C5Mo2Si2Ti (R3m) (+1% biaxial strain in the (0001) plane) was studied in DFT (r2SCAN), where its density of states N(E) averaged over approximately E_F ± 0.2 eV equals 0.399 states/eV per atom, its strain energy per atom equals 2.742 meV atom⁻¹ and its mean in-plane stress (negative in compression) equals 3.744 GPa.
HNaSZn (R-3m) was studied in DFT-PBEsol, where its static relative permittivity equals 9.3.
As2SSb2SeTe4 (P2/m) was studied in rVV10, where its lowest optical-branch frequency at the BZ center (negative for an imaginary mode) equals 41.47 cm⁻¹.
Within PET-OMat-S (machine-learned potential), MgSe3Te2Zn4 (R3m) (+1% biaxial strain in the (0001) plane) is found to have a strain energy per atom of 1.516 meV atom⁻¹ and a mean in-plane stress (negative in compression) of 0.891 GPa.